Calculated properties

delta-Ni2Al3
functional: DFT-r2SCAN
rms displacement of Ni along c at 298 K: 0.061 Å
√⟨u_⊥c²⟩ of Ni at 298 K: 0.065 Å
rms displacement of Al along c at 298 K: 0.074 Å
√⟨u_⊥c²⟩ of Al at 298 K: 0.073 Å

γ-zinc dichloride
functional: r2SCAN+rVV10
averaged Zn self-IFC: 126 N/m
averaged Cl self-IFC: 93 N/m